second transition state in the aqueous cleavage of the Si-O bond of Si(OH)2-O in the ring Si(OH)2O(SiH2O)4 (a cluster model of SiO2) by water (helped by H3PO4), 3 further explicit waters, etchant at 1 mol/L, associative path; at this point: H transfer by ωB97M-V/SMD//B3LYP-D4 → Si-O WBO (bond to leaving group) 0.45, IAO charge on the central Si atom 1.88 e, IAO charge on the leaving O -0.89 e
first transition state in the aqueous cleavage of the Si-O bond of Si(OSiH3)2(OH)-OSiH3 (a cluster model of SiO2) by HF with acetic acid, 3 further explicit waters, etchant at 1 mol/L, its parts already together, associative path; at this point: Si-F forms and H transfer by ωB97M-V/SMD//B3LYP-D4 → Si-O WBO (bond to leaving group) 0.62, IAO charge on the central Si atom 1.90 e, IAO charge on the leaving O -1.01 e, Wiberg index of the developing Si···F bond 0.20
the first intermediate in the aqueous cleavage of the Si-O bond of Si(OH)3-OSiH3 (a cluster model of SiO2) by HF, 1 further explicit water, etchant at 1 mol/L, associative path; at this point: adduct by ωB97M-V/SMD//B3LYP-D4 → Si-O WBO (bond to leaving group) 0.68, IAO charge on the central Si atom 1.93 e, IAO charge on the leaving O -1.03 e, new-bond Si–F Wiberg index 0.52
first transition state in SiO₂ hydrolysis in liquid water, modeled as Si-O bond breaking in the Si(OH)₃-OSi(OH)₃ cluster, no further explicit waters, etchant at 1 mol/L, associative path; at this point: Si-O forms by ωB97M-V/SMD//B3LYP-D4 → Si-O WBO (bond to leaving group) 0.60, IAO charge on the central Si atom 1.90 e, IAO charge on the leaving O -1.03 e, Wiberg index of the developing Si···O bond 0.40
second transition state in the aqueous cleavage of the Si-O bond of Si(OSiH3)2(CH3)-OSiH3 (a cluster model of a low-k organosilicate) by acid hydrolysis with H3O⁺, 3 further explicit waters, etchant at 1 mol/L, associative path; at this point: Si-O breaks by ωB97M-V/SMD//B3LYP-D4 → Si-O WBO (bond to leaving group) 0.23, IAO charge on the central Si atom 1.80 e, IAO charge on the leaving O -0.85 e
transition state in the aqueous cleavage of the Si-O bond of Si(CH3)2(OH)-OH (a cluster model of a low-k organosilicate) by H3PO4, 3 further explicit waters, etchant at 1 mol/L, direct path with no adduct; at this point: Si-O forms, Si-O breaks and 2 H transfers by ωB97M-V/SMD//B3LYP-D4 → Si-O WBO (bond to leaving group) 0.49, IAO charge on the central Si atom 1.68 e, IAO charge on the leaving O -0.71 e, Wiberg index of the developing Si···O bond 0.16
the second intermediate in the aqueous cleavage of the Si-O bond of SiF2-O in the ring SiF2O(SiH2O) (a cluster model of strained SiO2) by HF, 3 further explicit waters, etchant at 1 mol/L, associative path; at this point: adduct by ωB97M-V/SMD//B3LYP-D4 → Si-O WBO (bond to leaving group) 0.58, IAO charge on the central Si atom 1.97 e, IAO charge on the leaving O -1.06 e
second transition state in the aqueous cleavage of the Si-O bond of Si(OH)3-OPO(OH)2 (a cluster model of phosphosilicate glass) by water, 3 further explicit waters, in pure water, associative path; at this point: H transfer by ωB97M-V/SMD//B3LYP-D4 → Si-O WBO (bond to leaving group) 0.48, IAO charge on the central Si atom 1.89 e, IAO charge on the leaving O -0.99 e
third transition state in the aqueous cleavage of the Si-O bond of Si(OH)3-OZr(OH)3 (a cluster model of a silicate of Zr) by HF with H3O⁺, 3 further explicit waters, etchant at 1 mol/L, its parts already together, associative path; at this point: Si-O breaks by ωB97M-V/SMD//B3LYP-D4 → Si-O WBO (bond to leaving group) 0.22, IAO charge on the central Si atom 1.95 e, IAO charge on the leaving O -0.81 e
third transition state in the aqueous cleavage of the Si-O bond of Si(OH)3-OAl(OH)2(H2O) (a cluster model of a silicate of Al) by water (helped by H3PO4), 3 further explicit waters, etchant at 1 mol/L, associative path; at this point: H transfer by ωB97M-V/SMD//B3LYP-D4 → Si-O WBO (bond to leaving group) 0.40, IAO charge on the central Si atom 1.89 e, IAO charge on the leaving O -0.86 e
third transition state in the aqueous cleavage of the Si-O bond of SiF3-OGe(OH)3 (a cluster model of SiGe's oxide) by water, 3 further explicit waters, in pure water, associative path; at this point: H transfer by ωB97M-V/SMD//B3LYP-D4 → Si-O WBO (bond to leaving group) 0.49, IAO charge on the central Si atom 2.02 e, IAO charge on the leaving O -0.88 e
TS1 (aqueous Si–O cleavage by OH⁻, Si(OH)₂F-OSi(OH)₃ cluster model of SiO₂), 2 further explicit waters, etchant at 1 mol/L, associative path; at this point: Si-O forms and H transfer by ωB97M-V/SMD//B3LYP-D4 → Si-O WBO (bond to leaving group) 0.69, IAO charge on the central Si atom 1.93 e, IAO charge on the leaving O -1.04 e, Wiberg index of the developing Si···O bond 0.36
the second transition state in the aqueous cleavage of the Si-O bond of Si(OSiH3)(OH)2-OSiH3 (a cluster model of SiO2) by HF with H3O⁺, 3 further explicit waters, etchant at 1 mol/L, its parts already together, associative path; at this point: H transfer by ωB97M-V/SMD//B3LYP-D4 → Si-O WBO (bond to leaving group) 0.68, IAO charge on the central Si atom 1.93 e, IAO charge on the leaving O -1.01 e
first intermediate in the aqueous cleavage of the Si-O bond of Si(OSiH3)2(OH)-OSiH3 (a cluster model of SiO2) by water (helped by H2PO4⁻), 3 further explicit waters, etchant at 1 mol/L, associative path; at this point: adduct by ωB97M-V/SMD//B3LYP-D4 → Si-O WBO (bond to leaving group) 0.65, IAO charge on the central Si atom 1.87 e, IAO charge on the leaving O -1.00 e
aqueous Si(OH)2-O in the ring Si(OH)2O(SiH2O), before any attack on the bond shown by the dash by ωB97M-V/SMD//B3LYP-D4 → Si-O WBO (bond to leaving group) 0.67, IAO charge on the central Si atom 1.96 e, IAO charge on the leaving O -1.05 e, HOMO energy level (E_HOMO) -11.445 eV, LUMO level (possibly a diffuse orbital) 0.662 eV
second intermediate in the aqueous cleavage of the Si-O bond of SiF3-OSiH3 (a cluster model of SiO2) by HO2⁻ (keeping its O-O bond), 3 further explicit waters, etchant at 1 mol/L, associative path; at this point: adduct by ωB97M-V/SMD//B3LYP-D4 → Si-O WBO (bond to leaving group) 0.56, IAO charge on the central Si atom 1.93 e, IAO charge on the leaving O -1.02 e
second intermediate in the aqueous cleavage of the Si-O bond of Si(OSiH3)3-OH (a cluster model of SiO2) by F⁻ with NH4⁺, 3 further explicit waters, etchant at 1 mol/L, its parts already together, associative path; at this point: adduct by ωB97M-V/SMD//B3LYP-D4 → Si-O WBO (bond to leaving group) 0.45, IAO charge on the central Si atom 1.90 e, IAO charge on the leaving O -0.74 e, new-bond Si–F Wiberg index 0.47
aqueous species SiF₃–OSi(CH₃)₃, before any attack on the bond shown by the dash by ωB97M-V/SMD//B3LYP-D4 → Si-O WBO (bond to leaving group) 0.84, IAO charge on the central Si atom 2.14 e, IAO charge on the leaving O -1.01 e, HOMO energy level (E_HOMO) -10.622 eV, LUMO level (possibly a diffuse orbital) 0.702 eV
transition state in the aqueous cleavage of the Si-O bond of Si(CH3)-O at a corner of the cage Si4O6, whose other corners bear H (a cluster model of a low-k organosilicate) by water (helped by H3PO4), 3 further explicit waters, etchant at 1 mol/L, direct path with no adduct; at this point: Si-O forms, Si-O breaks and 4 H transfers by ωB97M-V/SMD//B3LYP-D4 → Si-O WBO (bond to leaving group) 0.33, IAO charge on the central Si atom 1.76 e, IAO charge on the leaving O -0.91 e, Wiberg index of the developing Si···O bond 0.42
intermediate in the aqueous cleavage of the Si-O bond of Si(CH=CH2)(OH)2-OSiH3 (a cluster model of a low-k film or a silane's monolayer) by water, 3 further explicit waters, in pure water, associative path; at this point: adduct by ωB97M-V/SMD//B3LYP-D4 → Si-O WBO (bond to leaving group) 0.54, IAO charge on the central Si atom 1.74 e, IAO charge on the leaving O -1.04 e
second transition state in the aqueous cleavage of the Si-O bond of Si(OSi(OH)3)(OH)2-OSi(OH)3 (a cluster model of SiO2) by acid hydrolysis with H3O⁺, 3 further explicit waters, etchant at 1 mol/L, associative path; at this point: Si-O breaks and 2 H transfers by ωB97M-V/SMD//B3LYP-D4 → Si-O WBO (bond to leaving group) 0.27, IAO charge on the central Si atom 1.92 e, IAO charge on the leaving O -0.87 e
intermediate in the aqueous cleavage of the Si-O bond of Si(OH)3-OSi(OH)3 (a cluster model of SiO2) by acid hydrolysis with H3O⁺, 2 further explicit waters, etchant at 1 mol/L, associative path; at this point: adduct by ωB97M-V/SMD//B3LYP-D4 → Si-O WBO (bond to leaving group) 0.45, IAO charge on the central Si atom 1.90 e, IAO charge on the leaving O -0.86 e